Computed values

| Formula | Case | Functional | Remark | ¹⁷O quadrupolar coupling constant C_Q [MHz] |
|---|---|---|---|---|
| amorphous InGaZnO4 generated with a cooling rate of 270 K/ps | O atom (bonded to 3 In and 1 Ga at 1.82 to 2.56 Å), defect-free, melt-quenched sample 3 | HSE06 on r2SCAN geometries | such values missed their lab check; a learned potential made the glass | -4.83 |